| compound | system | method | remark | result |
|---|---|---|---|---|
| a-SiO₂ slab with 4.1 surface OH per nm² | reaction O-H* + HfCl4 → O-HfCl3* + HCl at a full inhibitor layer of (3-aminopropyl)triethoxysilane (bound by APTES + H* → SiC7H18NO2* + C2H6O; 1.4 per nm²), less one molecule per cell,, A = 1.45 nm², P = 10 Pa | transition-state theory on HSE06-D3(BJ)//r²SCAN+rVV10 | not checked against measurements; one patch of a glass that a learned potential made; the slab has a lower form; with estimated vibrations | log10(net TOF / s⁻¹) at 150 °C, without competing reactions 3.0; log10(net TOF / s⁻¹) at 250 °C, without competing reactions 4.1; log10(net TOF / s⁻¹) at 350 °C, without competing reactions 4.1 |
| bare (110) face of tungsten | reaction HfCp(OMe)3 → C8H13HfO3* + H* (by C-H scission; HfCp(OMe)3 = (cyclopentadienyl)trimethoxohafnium) at a full inhibitor layer of acetylacetone (enol) (bound by Hacac → C5H7O2* + ½ H2; 2.7 per nm²), A = 1.48 nm², P = 10 Pa | transition-state theory on optB88-vdW//r²SCAN+rVV10 | not checked against measurements; assumes that the H is carried off; with estimated vibrations | log10(net TOF / s⁻¹) at 150 °C, without competing reactions -14.9; log10(net TOF / s⁻¹) at 250 °C, without competing reactions -13.5; log10(net TOF / s⁻¹) at 350 °C, without competing reactions -12.5 |
| bare (0001) face of ruthenium | reaction Hf(OtBu)4 → C16H35HfO4* + H* (by C-H scission; Hf(OtBu)4 = tetrakis(tert-butoxo)hafnium) at a full inhibitor layer of butanal (bound by butanal → C4H7O* + ½ H2; 3.8 per nm²), less one molecule per cell,, A = 1.57 nm², P = 10 Pa | transition-state theory on optB88-vdW//r²SCAN+rVV10 | not checked against measurements; assumes that the H is carried off; with estimated vibrations | log10(net TOF / s⁻¹) at 150 °C, without competing reactions -0.9; log10(net TOF / s⁻¹) at 250 °C, without competing reactions -1.3; log10(net TOF / s⁻¹) at 350 °C, without competing reactions -2.0 |
| a-Al₂O₃ slab with 7.2 surface OH per nm² | reaction Mo(CO)6 → Mo(CO)5* + CO at a full inhibitor layer of benzenethiol (bound by PhSH + OH* → C6H5S* + H2O; 2.7 per nm²), less one molecule per cell,, A = 1.11 nm², P = 10 Pa | transition-state theory on ωB97M-V//r²SCAN+rVV10 | not checked against measurements; one patch of a glass that a learned potential made; the slab has a lower form; with estimated vibrations | log10(net TOF / s⁻¹) at 150 °C, without competing reactions -10.7; log10(net TOF / s⁻¹) at 250 °C, without competing reactions -8.8; log10(net TOF / s⁻¹) at 350 °C, without competing reactions -7.5 |
| TiN(100) (clean surface) | reaction [C6H13S]* + Ru(EtCp)2 → EtCp* + [C6H13S]Ru(EtCp) (Ru(EtCp)2 = bis(ethylcyclopentadienyl)ruthenium) at a full inhibitor layer of hexanethiol (bound by HexSH → C6H13S* + ½ H2; 5.6 per nm²), A = 1.78 nm², P = 10 Pa | transition-state theory on r²SCAN+rVV10 | not checked against measurements; a surface atom is drawn up, over an unknown barrier; from a constrained structure, not a true saddle; its electronic state is in doubt; the final products' energy is unknown; with estimated vibrations | log10(net TOF / s⁻¹) at 150 °C, without competing reactions -121.7; log10(net TOF / s⁻¹) at 250 °C, without competing reactions -98.6; log10(net TOF / s⁻¹) at 350 °C, without competing reactions -82.9 |
| a-HfO₂ slab with 6.7 surface OH per nm² | reaction O-H* + BuCN → O-(BuCN·H)* (BuCN = pentanenitrile), A = 1.19 nm², P = 10 Pa | transition-state theory on rev-vdW-DF2//r²SCAN+rVV10 | this method missed its lab check on sticking probabilities; one patch of a glass that a learned potential made; the product can fall back, so it assumes a further step that takes 1 s | log10(net TOF / s⁻¹) at 150 °C, without competing reactions -7.1; log10(net TOF / s⁻¹) at 250 °C, without competing reactions -7.3; log10(net TOF / s⁻¹) at 350 °C, without competing reactions -8.6; log10(net TOF / s⁻¹) at 450 °C, without competing reactions -9.6 |
| amorphous Si₃N₄ surface with 4.3 NH₂ nm⁻² and 4.3 NH nm⁻² | reaction [C2H2N3]* + HfCl4 → Cl* + [C2H2N3]HfCl3 at a full inhibitor layer of 1,2,4-triazole (bound by triazole + NH2* → C2H2N3* + NH3; 3.4 per nm²), A = 1.16 nm², P = 10 Pa | transition-state theory on HSE06-D3(BJ)//r²SCAN+rVV10 | not checked against measurements; its edge-sharing tetrahedra may be unusually reactive; one patch of a glass that a learned potential made; the slab has a lower form; with estimated vibrations | log10(net TOF / s⁻¹) at 150 °C, without competing reactions -14.3; log10(net TOF / s⁻¹) at 250 °C, without competing reactions -9.2; log10(net TOF / s⁻¹) at 350 °C, without competing reactions -6.8 |
| bare (110) face of molybdenum | reaction Mo(CO)6 → Mo(CO)5* + CO* at a full inhibitor layer of pyridine (bound by pyridine → C5H4N* + ½ H2; 4.6 per nm²), less one molecule per cell,, A = 1.54 nm², P = 10 Pa | transition-state theory on optB88-vdW//r²SCAN+rVV10 | not checked against measurements; from a constrained structure, not a true saddle; the rate leaves out the wait in a deeper state, so may be far too fast; the top may be a constrained point on the way into the layer; with estimated vibrations | log10(net TOF / s⁻¹) at 150 °C, without competing reactions 1.1; log10(net TOF / s⁻¹) at 250 °C, without competing reactions 0.5; log10(net TOF / s⁻¹) at 350 °C, without competing reactions -0.1 |
| OH-terminated a-MoO₃ (4.1 OH/nm²) as a model for molybdenum native oxide | reaction O-H* + RuO4 → O* and (RuO4·H)*, A = 1.46 nm², P = 10 Pa | transition-state theory on rev-vdW-DF2//r²SCAN+rVV10 | this method missed its lab check on sticking probabilities; a lower path may exist; one patch of a glass that a learned potential made; the product can fall back, so it assumes a further step that takes 1 s; with estimated vibrations | log10(net TOF / s⁻¹) at 150 °C, without competing reactions -20.9; log10(net TOF / s⁻¹) at 250 °C, without competing reactions -19.2; log10(net TOF / s⁻¹) at 350 °C, without competing reactions -17.9; log10(net TOF / s⁻¹) at 450 °C, without competing reactions -17.0 |